Computed values

Q: What does PBEsol give for CuPb₂As₃ (#9)?
A: The DOS within ~0.4 eV of EF is 0.258 states/eV per atom.

Task: estimate the rVV10 result for TiTe₂Se (#11).
Answer: DOS within ~0.4 eV of EF 0.328 states/eV per atom, Voigt–Reuss–Hill shear modulus 21.56 GPa, isotropic Young's modulus in the Voigt–Reuss–Hill (VRH) scheme 54.64 GPa, highest Γ-point phonon frequency of the simulation cell 259.4 cm⁻¹, mixing energy relative to TiSe₃ and TiTe₃ in the P21/m structure -15.98 meV per atom and Poisson's ratio (Voigt–Reuss–Hill average) 0.267